Simulation summary

Compound  Symmetry  Case  Method  Remark  Result
KTaO3  Pm-3m  neutral tantalum vacancy defect (VTa), 40-atom cell  DFT-LDA  -  total spin magnetic moment of the cell 4.985 μB; maximum local spin moment 0.475 μB
rock-salt YBi  Fm-3m  (001) surface, 15.6 Å film  WC  doubtful: it includes the strain energy of another functional's geometry  γ_surf 0.59 J m-2
InCu3O2  R-3m  chlorine replacing oxygen (ClO), 1 in 8  DFT (PBEsol)  -  mean density of states in a window of roughly ±0.4 eV centred on EF 0.185 states/eV per atom
InSbSeTe2  R3m  -  r²SCAN+D3(BJ)  -  lattice parameter along the a axis 4.208 Å; c-axis lattice parameter 29.54 Å
ordered CdS0.5Se0.5  Cm  -  r2SCAN meta-GGA  -  mean separation ⟨d⟩ between sulfur and its 4 closest neighbors 2.564 Å
ZrTaAlC  P-3m1  neutral zirconium vacancy defect (VZr), 32-atom cell, from the pure elements  DFT (PBE)  doubtful  formation energy E_f 5.45 eV
TiAl4  -  (001)-cut slab, about 10 Å thick ({310} on the underlying cubic axes), with Pt for the outermost Al  PBE+rVV10L  -  mean density of states in a window of roughly ±0.2 eV centred on EF 0.769 states/eV per atom
Hg2STe  R3m  (11-20) surface, 8.8 Å film  DFT-LDA  -  CBM depth below vacuum 4.73 eV
WMo3  P4/mmm  (110) surface, 4.4 Å film  DFT (PBEsol)  -  work function 4.54 eV
MoTe2  P21/m  isolated sheet, 2 layers  PBE+D3(BJ)  -  avg. NN distance rNN 2.725 Å; vertical distance between the top and bottom atoms 10.72 Å; average interlayer spacing 6.627 Å
TiCuAl  P3m1  -  PET-OMat-S (machine-learned potential)  -  cell volume per atom 14.9 Å³ per atom
ScCu2InO4  C2/m  (010) surface, 4.9 Å film  PBEsol+U  -  CBM depth below vacuum 3.64 eV